TaOsRh2 [C2/m]; DFT-PBEsol; volume 14.4 Å³ per atom